Calculated properties

When oxygen interstitial close to the amorphous Al2O3/amorphous InGa3Zn2O8 interface (3.6 Å into the amorphous Al2O3 from interface 1, bonded to 1 Al + 1 O at charge +1, bonded to 4 Al at charge -2) is calculated with HISS (remark: one site in one model; a metastable level in HSE06; the same calculation in HSE06 missed its lab check), the (0/-1) charge transition level above the VBM of amorphous InGa3Zn2O8 is 2.86 eV and the (-1/-2) charge transition level above the VBM of amorphous InGa3Zn2O8 is 2.60 eV. When NH3-assisted hydrolysis of the Si-H bond in Si(GeH3)3-H, a SiGe cluster model, in water (3 further explicit waters, etchant at 1 mol/L, associative path) is calculated with r2SCAN-D4/SMD//B3LYP-D4 (remark: this method missed its lab check), the Gibbs free energy barrier at 25 °C (largest rise from the reactants or any preceding minimum) is 89.7 kJ mol⁻¹ and the log₁₀(k_TST/s⁻¹) per bond (25 °C, [etchant] = 1 M) is -2.9. We ran HSE06-D3(BJ)//r2SCAN+rVV10 on the reaction Ge* + 2 Al(CH3)3(g) → [2 Al in Ge's place, with 2 CH3 adsorbed]* + Ge(CH3)4(g) at a top Ge atom (originally bonded to 5 O) on uncovered (110) surface of GeO2 in the rutile structure (1.43 nm² cell) (remark: not checked against measurements; a state may be metastable; sensitive to the slab's thickness) and found that its conversion energy ΔE_conv is -8.79 eV. When HBr adsorbed on fluorinated α-Al2O3(1-102), with 8.2 terminal F and 8.2 bridging F per nm² (coverage 0.82 per nm², intact) is calculated with r2SCAN+rVV10 (remark: the surface is metastable, as it has a lower form), the surface deformation energy is 0.03 eV, the distortion energy of the adsorbate, E_dist,ads is 0.00 eV, the interaction energy between the distorted adsorbate and distorted surface is -0.27 eV, the dispersion component of the adsorption energy from the nonlocal correlation functional is -0.13 eV, the zero-point vibrational energy difference upon adsorption is 0.03 eV and the ω_max of the adsorbate (harmonic) is 2626 1/cm. When Ag_{Si} in 3C-carborundum (3C polytype, charge -1, spin 1, about C3v symmetry, nucleus: Si with 4 C at 1.82 to 1.89 Å, 1.82 Å from the atom with the most spin, mean of 3 alike) is calculated with DFT-HSE06, the integrated spin magnetization in the atom's Voronoi volume is 0.000 electrons, the s contribution to the site's PAW-sphere spin magnetisation is -0.002 electrons, the integrated p spin density inside the atomic PAW sphere is -0.005 electrons and the d contribution to the site's PAW-sphere spin magnetisation is 0.006 electrons. We ran ωB97M-V//ωB97X-D3(BJ) on the protolytic elimination of HF from TaF4I + HI to form TaF3I2 in the gas phase (remark: this method missed its lab check on activation energies; the saddle lies below the separated products) and found that its H(TS) − H(separated reactants) at 298 K on the singlet (S = 0) surface is 37.7 kJ mol⁻¹. We ran r2SCAN on HSE06 geometries on the H_{i}-Zr_{La} associate in A-lanthanum(III) oxide (charge +1, spin 1/2, about C1 symmetry, nucleus: La with 7 O at 2.35 to 2.73 Å, 3.44 Å from the atom with the most spin) (remark: hardly checked against measurements for such a metal; this charge is never the stable one; the isotropic part lacks core polarization) and found that its A_iso(¹³⁹La) is 54.3 MHz and its ¹³⁹La dipolar hyperfine term A_dip (A∥ = A_iso + 2A_dip) is 4.68 MHz. When P at the coincidence boundary between Cu (001) and TiN (001) (one solute atom per 0.83 nm², matched at 13:9 surface cells, rotated by 33.7°, TiN strained by 1.5% and 1.5%) is calculated with DFT-r2SCAN (remark: not checked against measurements; an idealized interface, with no sites tried inside the TiN), the ΔE_seg (free surface) for a solute moving from a bulk Cu substitutional site onto the TiN fracture surface, negative if bound is -0.25 eV. We ran DFT-r2SCAN on diffusion of interstitial Au in zirconium disilicide [Cmcm] (axes c < a < b) and found that its Q_B(Au, TS) from Bader charge analysis is -1.35 e, its magnetic moment of Au at the transition state is 0 μB, its relaxation volume at the saddle point is 22.1 Å³, its d_min(Au-Si) at the TS is 2.30 Å and its d_min(Au-Zr) at the TS is 2.78 Å. We ran DFT-r2SCAN on the Si_{Hf}-P_{Si} associate in zircon-type hafnium(IV) silicate (charge +1, atom: Si with 5 O at 1.75 to 1.88 Å and 1 Si at 2.56 Å, part of the defect) and found that its ground-state Bader charge of Si is 3.19 e and its defect-induced change in the Bader charge on silicon is 0.00 e. When a free-standing 1.05 nm thick (100) film of OsAl [Pm-3m] (7 atomic layers, both faces Al-terminated, 300 K, current along [011]) is calculated with DFT-r2SCAN (remark: not checked against measurements), the ballistic conductance per unit width at E − E_F = -0.2 eV is 13.2 G₀/nm, the ballistic conductance per unit width at E − E_F = -0.1 eV is 13.2 G₀/nm, the ballistic conductance per unit width at E − E_F = +0.1 eV is 10.2 G₀/nm and the ballistic conductance per unit width at E − E_F = +0.2 eV is 7.94 G₀/nm. When gaseous TiC8Cl3H17N2, the monomer of Ti2(iPr-amd)2Cl6 (from the crystal with space group P21/c, 2 formula units per primitive cell) is calculated with rev-vdW-DF2, the dipole moment μ is 6.84 D and the lowest harmonic frequency ω_min is 16 1/cm. When the reaction Ti(CH3)2Cp2* → Ti(cyclo[CCHCHCHCH])(CH3)2(Cp)* + H* on Si-terminated C54-TiSi2(111) precovered with 2.8 (Cp) per nm² (1.82 nm² cell) is calculated with RPBE//rev-vdW-DF2 (remark: the surface itself rearranges; the reactant is unbound in this method, so this means little), the E_a from the adsorbed reactant is 2.69 eV. When a C atom (in a molecule with no bond to the surface; bonded to 2 H, N and C; C-N 1.46 Å, C-C 1.52 Å) of intact adsorbed Ta(NtBu)(NEt2)3 on β-Si3N4(0001) surface with 6.0 NH2 and 6.0 NH groups per nm² (coverage 0.67 per nm²) is calculated with HSE06 ΔSCF on r2SCAN+rVV10 geometries (remark: its lab check passed, but had no case like this), the C 1s core-level binding energy (CLBE, from the surface's pre-adsorption vacuum level, aligned to one measured peak) is 289.46 eV. We ran HSE06-D3(BJ)//r2SCAN+rVV10 on the reaction GeCl3* → GeCl2* + Cl* (decomposition of an adsorbed fragment; the group's Cl moves to a surface Si atom that is two bonds from its site, and its Ge atom bonds to a surface Si atom that is two bonds from its site) at the two atoms of one dimer (Si-GeCl3 and Si-Cl) on otherwise adsorbate-free Si(001)-(2×1) (2.36 nm² cell) (remark: not checked against measurements; the surface rearranged as it relaxed) and found that its ΔE_r to the product at the lowest-energy site found is -1.17 eV. When a Zn atom (neighbours O at 1.93, 2.00, 2.06 and 2.11 Å; nearest metal Zn at 2.70 Å; 3.72 Å from the defect) at an O vacancy holding one H (charge 0; as H on metal; the missing O was bonded to 1 Ga and 3 Zn; nearest metals Ga at 2.0 Å, Zn at 2.0 Å, Zn at 2.5 Å, Zn at 2.5 Å and Zn at 2.8 Å) in amorphous Ga-Zn oxide (Ga:Zn = 1:2) is calculated with DFT-r2SCAN (remark: a learned potential made the glass; this form is never the stable one in HSE06), the atomic s spin population ρ_s in the PAW sphere is 0.003 electrons, the p component of the local spin magnetization in the PAW sphere is 0.003 electrons and the net spin of d character in the atom's projector augmented-wave sphere is 0.003 electrons. We ran DFT-HSE06 on the Zr_{Hf}-S_{O} associate in m-hafnium dioxide (in its lowest form at each charge) (remark: the supercell may bias an open shell's anisotropy; not checked against measurements) and found that its ΔE_form at ε_vol = -1.5% (hydrostatic), q = -1, E_F at VBM is 133 meV, its ΔE_form at ε_vol = +1.5% (hydrostatic), q = -1, E_F at VBM is -144 meV, its formation enthalpy change of the defect in charge state -1 with -2% equibiaxial strain in the (001) plane, Fermi energy at the valence-band edge is 709 meV, its formation enthalpy change of the defect in charge state -1 with +2% equibiaxial strain in the (001) plane, Fermi energy at the valence-band edge is -624 meV, its ΔE^f (q = -1, E_F = E_v, σ ∥ [100], ε = -1%) is 64 meV and its ΔE^f (q = -1, E_F = E_v, σ ∥ [100], ε = +1%) is -74 meV. When a bilayer of SnSSe (Se-Sn-S from the bottom) on SnSSe (S-Sn-Se from the bottom) in AbC AbC stacking (sites lettered from the bottom, anions in capitals) is calculated with HSE06 on r2SCAN+rVV10 geometries (remark: not checked against measurements), the VBM energy at 0.12 of the Γ→M path referenced to the vacuum level above is -6.866 eV, the proportion of the valence-band-edge state localised in layer 1 from the bottom is 50 %, the proportion of the valence-band-edge state localised in layer 2 from the bottom is 50 %, the E_C(M) − E_vac,top is -5.232 eV, the contribution of layer 1 from the bottom to the conduction band minimum is 50 % and the contribution of layer 2 from the bottom to the conduction band minimum is 50 %. When vacancy-mediated Cr diffusion in nickel monoaluminide [Pm-3m] (on Al's site, paired with a vacancy of Al) is calculated with optB86b-vdW on r2SCAN geometries (remark: not checked against measurements; activation energies built on it missed their lab check), the E_m (3D) is 2.18 eV and the highest saddle-point energy for solute jumps, relative to the most stable solute–vacancy pair is 2.18 eV. When InAlP2 (P-4m2) with 3.12% of the P sites occupied by C (6.8×10²⁰ cm⁻³) (ordered alloy, periodic array of neutral dopants, at the undoped r2SCAN lattice, no spin-orbit coupling) is calculated with DFT-r2SCAN (remark: not checked against measurements), the ΔE_V on doping (host-core aligned) is 0.056 eV, the fraction of spectral weight preserved at the valence band edge is 99 %, the C character of the VBM is 2.7 %, the energy shift of the bottom of the conduction band on doping, with the cores of the host atoms lined up is 0.051 eV, the spectral weight retained by the conduction band edge is 99 % and the C share of the CB edge is 1.2 %. When the monoclinic β polymorph of Ga2O3 (C2/m) with Ga-site Bi doping (site fraction 8.33%, dopant density 3.2×10²¹/cm³) (periodic array of neutral dopants, site beside 6 O, at the undoped r2SCAN lattice, site symmetry m) is calculated with DFT-r2SCAN (remark: not checked against measurements), the avg. NN bond length at the Bi atom is 2.282 Å, the shortest nearest-neighbour bond length at the bismuth atom is 2.216 Å, the length of the longest bond between bismuth and its nearest neighbours is 2.336 Å, the displacement Δr of Bi relative to the host lattice site is 0.29 Å and the mean undoped-host bond length at the substitution site is 1.998 Å. We ran ωB97M-V//ωB97X-D3(BJ) on the gas-phase reaction Ru(cyclo[CHCHCHCHN])(EtCp) + Si(NH2)4 → Ru(cyclo[CHCHCHCHN])(NHSi(NH2)3) + EtCpH (second reactant: a molecular model of an amino group; surface modeled: silicon nitride; EtCpH: 1-ethylcyclopentadiene) (remark: not checked against measurements; the new group bends back onto the metal, which a surface may not allow) and found that its molar reaction enthalpy Δ_rH at T = 298 K is 200.4 kJ mol⁻¹, its Gibbs free energy of reaction at 100 °C and 1 bar is 190.1 kJ mol⁻¹, its Gibbs free energy of reaction at 200 °C and 1 bar is 188.0 kJ mol⁻¹, its Gibbs free energy of reaction at 300 °C and 1 bar is 186.1 kJ mol⁻¹ and its Gibbs free energy of reaction at 400 °C and 1 bar is 184.3 kJ mol⁻¹. We ran PBEsol (partly with r2SCAN force constants) + T-matrix and Boltzmann transport on W on In's site in zinc-blende InAs [F-43m] (charge +1, 2 unpaired electrons, no free-carrier scattering, 1e20 defects/cm³) (remark: the same calculation in r2SCAN missed its lab check on dopants that give free carriers; the defect's scattering is probably a little low; leaves out scattering by the defect's spin or reorientation; the host's gap nearly or wholly closes in this functional) and found that its ⟨τ_ph-def⁻¹⟩ at 0.5 THz (IFC perturbation only) is 0.060 ns⁻¹, its ⟨τ_ph-def⁻¹⟩ at 1 THz (IFC perturbation only) is 4.7 ns⁻¹, its ⟨τ_ph-def⁻¹⟩ at 1.5 THz (IFC perturbation only) is 42 ns⁻¹ and its ⟨τ_ph-def⁻¹⟩ at 2 THz (IFC perturbation only) is 54 ns⁻¹. When the 18 Ga atoms in amorphous In-Ga oxide (In:Ga = 3:1) (defect-free, quenched sample 8) is calculated with DFT-r2SCAN (remark: not checked against measurements; a learned potential made the glass), the initial-state Ga 1s core-level shift (CLS) from the mean binding energy of all Ga sites, averaged over the 8 with 4 O nearest neighbours is -0.01 eV and the initial-state Ga 1s core-level shift (CLS) from the mean binding energy of all Ga sites, averaged over the 9 with 5 O nearest neighbours is 0.03 eV.